formula; symmetry; system; functional; remark; result
Ba₂Pt₅Cu₅; Pmmm, No. 47; neutral vacant Cu site (next to 4 Cu and 4 Pt), 24-atom simulation cell; r²SCAN; -; density of states within about 0.4 eV of the Fermi energy 0.406 states/eV per atom
CoCuAl₂; Fm-3m, No. 225; neutral vacant Co site, 32-atom simulation cell; r²SCAN; -; density of states within about 0.4 eV of the Fermi energy 0.474 states/eV per atom
(001)-oriented Cs₂HgF₄ surface; I4/mmm, No. 139; film thickness 7.1 Å; HSE06; -; calculated band gap Eg 3.98 eV
Pb₄Sn₄Se₂TeS₅; Immm, No. 71; -; r²SCAN; -; average volume per atom 27.3 A^3/atom
SrAuZnGa2; I-4m2; neutral H interstitial, 25-atom cell; r²SCAN; -; density of states within about 0.4 eV of the Fermi energy 0.378 states/eV per atom
NbWAlC; P-3m1, No. 164; substitutional Ge on the Al site, sublattice concentration 1/8; r2SCAN+SOC; -; density of states within about 0.4 eV of the Fermi energy 0.433 states/eV per atom
Nb₆FeRh; Pm-3, No. 200; neutral Nb-on-Rh antisite defect, 32-atom simulation cell; HSE03; -; density of states within about 0.4 eV of the Fermi energy 0.638 states/eV per atom
Ba2PtZn3Ga4; P-4m2; Al substituting for Pt, 1 in 4; PBEsol; doubtful; substitution energy E_sub 0.74 eV
(110)-oriented WCoPt surface; Imm2, No. 44; film thickness 10.9 Å; r2SCAN+rVV10; doubtful: it includes the strain energy of another functional's geometry; γ_surf 2.79 J m⁻²
AgHg₂InS₄; Cm, No. 8; -; r²SCAN; -; formation energy -0.39 eV per atom
(100)-oriented Ga₈Al₃ surface; C2/m, No. 12; film thickness 4.3 Å; HSE06; doubtful: it includes the strain energy of another functional's geometry; γ_surf 0.68 J m⁻²
CaRh₂GaGe; I4mm, No. 107; -; HSE06; -; density of states within about 0.2 eV of the Fermi energy 0.329 states/eV per atom
TaW₃S₅Se₃; P3m1, No. 156; neutral vacant W site (site 1 of 3), 36-atom simulation cell; rVV10; -; density of states within about 0.4 eV of the Fermi energy 0.381 states/eV per atom
V₈O; P4₂/mnm, No. 136; -; r2SCAN+D3(BJ); -; density of states within about 0.4 eV of the Fermi energy 0.855 states/eV per atom
(001)-oriented CdHfF₆ surface; Fm-3m, No. 225; film thickness 12.6 Å; PBEsol; -; ionization potential 9.58 eV
(101)-oriented Zr₂N₂O surface; I4/mmm, No. 139; film thickness 7.5 Å; r2SCAN+D3(BJ)-ATM+SOC; -; ionization potential 5.09 eV
Bi₃GaS₃Te₃; Pm, No. 6; -; LAK; doubtful: it includes the strain energy of another functional's geometry; formation energy -0.31 eV per atom
SnBr2; P63/m; neutral Sn-on-Br antisite (2-fold site), 36-atom cell; r²SCAN; -; "total magnetization of the cell 1 μB; largest atomic spin magnetic moment 0.259 μB"
In3AlGa3P2As5; Cm; -; LDA; -; average volume per atom 23.7 A^3/atom
In2GaAs2Sb; Pmm2; neutral As vacancy (site 3 of 4), 24-atom cell; HSE06; -; calculated occupied-unoccupied gap 0.000 eV
Cu2ZnSiS4; Pmn21; Cr substituting for Si, 1 in 4; HSE06; -; "length of lattice vector a 7.389 Å; b-axis length 6.475 Å; c-axis lattice parameter 6.158 Å; mean dopant–neighbour distance over the 4 closest atoms 2.211 Å; atomic volume change ΔΩ/Ω0 0.488 %"
(110)-oriented CaLaS₂ surface; P4/mmm, No. 123; film thickness 17.2 Å; HISS+SOC; doubtful: it includes the strain energy of another functional's geometry; γ_surf 0.56 J m⁻²
L10 VIr; -; substitutional Sn on the Ir site, sublattice concentration 1/16; optB88-vdW; -; density of states within about 0.4 eV of the Fermi energy 0.960 states/eV per atom
Sn₄Ge₄Se₃STe₄; Cm, No. 8; -; HSE06; -; calculated band gap Eg 0.80 eV
(010)-oriented Ca₂CdAs₂ surface; Cmc2₁, No. 36; film thickness 16.2 Å; GAM; -; ionization potential 3.24 eV
K3Na3Cd3SnPb2S12; C2; -; HSE06; -; calculated band gap Eg 2.43 eV
RuCu₄Al₁₀; I4/mmm, No. 139; substitutional Ge on the Al site (site 1 of 3), sublattice concentration 1/20; PBEsol; -; substitution energy E_sub 0.23 eV
In₃AlN₃P; P3m1, No. 156; -; PBEsol; -; density of states within about 0.4 eV of the Fermi energy 0.094 states/eV per atom
(100)-oriented SrAu₂AgGe surface; Imm2, No. 44; film thickness 8.8 Å; HSE06; -; WF 3.69 eV
plutonium(III) oxysulfide; P-3m1, No. 164; -; PBEsol+SOC; doubtful: the moment doesn't fit the electron count, so bands are partly filled on this k-mesh; "largest atomic spin magnetic moment 4.550 μB; magnitude of the largest atomic orbital magnetic moment 2.121 μB"
Mo₄AgCuAl₁₀; Pmmm, No. 47; neutral Al-on-Mo antisite defect (site 1 of 3), 32-atom simulation cell; r²SCAN; -; "average outward relaxation of the first-neighbor shell around the defect 0.044 Å; maximum displacement of a host atom from its unrelaxed position 0.150 Å"
ScCu₅; F-43m, No. 216; substitutional Mg on the Sc site, 12.5% Mg doping; PBEsol; -; density of states within about 0.4 eV of the Fermi energy 0.524 states/eV per atom